DFT results

When the (112̄0) surface plane of hexagonal MoP (9.6 Å film) is calculated with r²SCAN, the work function is 4.59 eV.

When a film with its surfaces parallel to the (110) planes of AgSc (about 7 Å thick, with Zn for the outermost Sc) is calculated with r²SCAN, the work function is 4.17 eV.

When a nanosheet of SnHfS₂Se₂ in P2/m (2 layers) is calculated with LDA, the work function is 6.27 eV.

When a film with its surfaces parallel to the (110) planes of ScSe (about 12 Å thick) is calculated with PBE, the work function is 3.14 eV.